Computed values

Al2O3/4H-SiC(0001), O atom (bonded to 2 Al at 1.71 to 1.77 Å with an angle of 111°; 4.7 Å from the defect's centre; 3.1 Å into the amorphous Al2O3 from the interface at the Si face (0001) of 4H-SiC) at interstitial H (charge -1; 2.9 Å into the amorphous Al2O3 from the interface at the Si face (0001) of 4H-SiC) in a stack by PBEsol ΔSCF on HSE06 geometries (remark: atoms' shifts narrowly missed their lab check; one small model of the interface; includes a wider rearrangement of the stack) => core-level O 1s binding-energy shift (relative to the same atom without the defect) -0.68 eV, initial-state part of the O 1s shift (relative to the same atom without the defect) -0.78 eV, final-state (screening) part of the O 1s shift (relative to the same atom without the defect) 0.10 eV
SiO2 on 4H-SiC(11-20), O atom (bonded to 3 Si at 1.79 to 1.84 Å; 0.3 Å from the defect's centre; 1.0 Å into the 4H-SiC from the interface) at a C vacancy (charge +2; 0.8 Å into the 4H-SiC from the interface) in a stack by PBEsol ΔSCF on HSE06 geometries (remark: atoms' shifts narrowly missed their lab check; one small model of the interface; atoms move off their sites; includes this model's interface dipole) => core-level O 1s binding-energy shift (relative to the mean line inside the amorphous SiO2 without the defect) 1.67 eV, initial-state part of the O 1s shift (relative to the mean line inside the amorphous SiO2 without the defect) 3.06 eV, final-state (screening) part of the O 1s shift (relative to the mean line inside the amorphous SiO2 without the defect) -1.39 eV
amorphous indium gallium oxide with an atomic In:Ga ratio of 1:2, O atom (of a hydroxyl; neighbours Ga at 1.88 Å (which has 5 O), Ga at 1.88 Å (5 O); H at 0.977 Å; 0.98 Å from the defect) at interstitial H (charge -1; as a hydroxyl; nearest metals Ga at 2.4 Å, Ga at 2.4 Å, Ga at 2.5 Å, In at 2.6 Å and Ga at 3.1 Å) by HSE06 ΔSCF on r²SCAN geometries (remark: a learned potential made the glass; metals trap two of the electrons, and in HSE06 such forms are almost never as stable as charge +1; includes a lasting rearrangement of the glass; without the cell's charged background, about 0.2 eV higher per unit of positive charge) => core-level O 1s binding-energy shift (relative to its element's mean in the defect-free film) 0.79 eV
amorphous gallium zinc oxide with an atomic Ga:Zn ratio of 5:1, O atom (neighbours Ga at 1.82 Å (which has 4 O), Ga at 1.88 Å (4 O), Zn at 1.99 Å (4 O)), defect-free, melt-quenched sample 3 by r²SCAN ΔSCF (remark: not checked against measurements; a learned potential made the glass) => core-level O 1s binding-energy shift (relative to its element's mean in the defect-free film) 0.50 eV
clean GaAs(110) slab, O atom (bonded to O, and to As of the surface) of intact adsorbed O3, adsorbed at a surface density of 0.74 × 10¹⁴ per cm² by PBEsol ΔSCF on r²SCAN+rVV10 geometries (remark: not checked against measurements; at best metastable, as a reacted form is lower; a bond of the surface opens; less sure, as electrons probably drifted into a level that the hole pulls down) => core-level O 1s binding-energy shift (relative to O bonded to O in gaseous O3) -4.69 eV
amorphous indium gallium oxide with an atomic In:Ga ratio of 2:1, O atom (neighbours In at 2.15 Å (which has 5 O), In at 2.21 Å (5 O), In at 2.22 Å (5 O), In at 2.38 Å (6 O); 2.33 Å from the defect) at an O vacancy (charge 0; the missing O was bonded to 2 In and 1 Ga; nearest metals Ga at 1.6 Å, In at 2.0 Å, In at 2.6 Å, In at 3.1 Å and In at 3.4 Å) by LAK ΔSCF on r²SCAN geometries (remark: not checked against measurements; a learned potential made the glass) => core-level O 1s binding-energy shift (relative to its element's mean in the defect-free film) 0.22 eV
TaN(100) (cubic, clean, distorted), O atom (bonded to C and Si) of intact adsorbed Si(OEt)4, adsorbed at a surface density of 0.65 × 10¹⁴ per cm² by PBEsol ΔSCF on r²SCAN+rVV10 geometries (remark: not checked against measurements; the thin slab distorts; the surface is metastable, as it has a lower form; the slab is probably too thin, so it may be 0.4 eV off; the hole is probably overscreened in this small cell) => core-level O 1s binding-energy shift (relative to O bonded to C and Si in gaseous Si(OEt)4, after adding the adsorbate-free surface's work function) -0.77 eV
amorphous In-Ga-Zn oxide (In:Ga:Zn = 2:1:2), O atom (neighbours Zn at 1.98 Å (which has 4 O), Zn at 2.02 Å (5 O), In at 2.11 Å (6 O), In at 2.22 Å (6 O); 3.86 Å from the defect) at interstitial H (charge -1; as H on metal; nearest metals In at 1.8 Å, Zn at 1.9 Å, Ga at 2.7 Å, Zn at 2.8 Å and In at 3.6 Å) by r²SCAN ΔSCF (remark: not checked against measurements; a learned potential made the glass; usually not the lowest form at this charge; includes a lasting rearrangement of the glass; without the cell's charged background, about 0.2 eV higher per unit of positive charge) => core-level O 1s binding-energy shift (relative to its element's mean in the defect-free film) -0.61 eV